## Ni(VO)$_{2}$(PO$_{4}$)$_{2}$ (space group P2$_{1}$/c)
r2SCAN+U results
ρ: 3.75 g/cm^3
energy above the lowest-energy combination of other phases: -33 meV/atom

## In$_{2}$Cr$_{3}$O$_{12}$ (space group R$\bar{3}$)
r2SCAN results
ρ: 3.38 g/cm^3
energy above the lowest-energy combination of other phases: -61 meV/atom
cohesive energy E$_{c}$: 4.69 eV/atom

## CsYIr$_{4}$Si$_{4}$ (space group P4/mmm)
r2SCAN results
elastic shear modulus: 55 GPa
Young's modulus E: 133 GPa

## Lu$_{8}$Sc$_{8}$Pd$_{8}$H (space group C2/m), spin-unpolarized
r2SCAN results
V/N: 20 Å3/atom